DFT results

1. ordered Hf<sub>0.75</sub>Zr<sub>0.25</sub> [Pmm2]: PET-OMAD-S (machine-learned potential) formation energy 0.00 eV per atom